| crystal | symmetry | system | method | remark | ionization energy [eV] | expt. |
|---|---|---|---|---|---|---|
| Al2PAs | Cm | (010) surface, 17.9 Å film | PBE0@PBE | - | 6.3 | - |
| antifluorite Na2Te | - | (111) surface plane, film 12.3 angstroms in thickness | PBE0@PBE | - | 5.0 | - |
| ordered Hg0.5Zn0.5Te | R3m, no. 160 | (11-20) surface plane, film 4.4 angstroms in thickness | DFT-PBE | - | 5.1 | - |
| BaF6Ge | R-3m, no. 166 | (11-20) surface plane, film 7.5 angstroms in thickness | HSE06@PBE | - | 11.0 | - |
| N2SiZn | P3m1, no. 156 | (11-20) surface plane, film 4.6 angstroms in thickness | DFT-PBEsol | - | 5.6 | - |
| O2Zr | P42/nmc, no. 137 | (100) surface plane, film 9.0 angstroms in thickness | DFT-PBE | - | 5.1 | - |
| WS2 | - | neutral S-on-W antisite in a sheet, 36-atom cell | DFT (LDA) | - | 5.5 | - |
| chalcopyrite-type P2SiZn | - | (110) surface plane, film 5.7 angstroms in thickness | DFT-PBE | - | 5.5 | - |
| ordered InP0.5As0.5 | I-42d, no. 122 | (110) surface plane, film 8.6 angstroms in thickness | DFT-PBE | - | 5.1 | - |
| S2Sn | I-42d, no. 122 | (110) surface plane, film 12.2 angstroms in thickness | DFT-PBE | - | 6.5 | S2Sn (P-3m1): ionisation energy 6.54 eV |
| Li2AgCl3 | Immm | (010) surface, 10.5 Å film | DFT-HSE06 | - | 6.8 | - |
| MoS2Se2W | Cm, no. 8 | sheet, N = 2 layers | DFT (LDA) | doubtful | 5.5 | - |
| BiSbTe3 | C2/m, no. 12 | sheet, N = 2 layers | HSE03 | - | 5.0 | - |
| scheelite-type PbWO4 | I41/a | (001) surface, 11.9 Å film | DFT (LDA) | - | 7.4 | - |
| alpha-SnO | P4/nmm | sheet, 2 layers | optB86b-vdW | - | 4.7 | SnO (P4/nmm): ionisation energy 4.65 eV (film, p-type, measured in air, photoelectron spectroscopy in air) |
| rocksalt NY | - | (001) surface plane, film 12.3 angstroms in thickness | DFT (LDA) | - | 3.6 | - |